Calculated properties

| Compound | Symmetry | Case | Theory | Result |
|---|---|---|---|---|
| U2Ir2In | P4/mbm | - | r²SCAN | DOS within ~0.2 eV of EF 1.256 states/eV per atom; spin polarization near the Fermi level 47.48 %; maximum spin magnetic moment on a single atom 1.801 μ_B |
| Nb6Pd3Au | Amm2 | - | r2SCAN+SOC | E_form -0.26 eV atom⁻¹ |
| TiIrCoRu | F-43m | - | WC | net magnetic moment μ 0.80 μB per atom |
| K2TaNbO6 | R3m | - | GW (G0W0@r2SCAN) | theoretical Eg (direct) 3.576 eV |
| CH4N2S | P4/nmm | - | r2SCAN+D3(BJ) | theoretical density 1.447 g cm⁻³; avg. NN distance rNN 1.144 Å; a-axis lattice constant 5.332 Å; cell parameter along the c axis 6.146 Å; S-site bond distance averaged over the first neighbor shell 1.597 Å |
| BaCuZn2 | Cmcm | - | MS1 | DOS within ~0.2 eV of EF 0.481 states/eV per atom |
| Fe3Co | Immm | +4.5% biaxial strain in the (010) plane | MEAM (force field) | volume 12.3 A^3/atom |
| CsPo | Pbam | - | B3PW91 | theoretical band-gap energy 1.81 eV |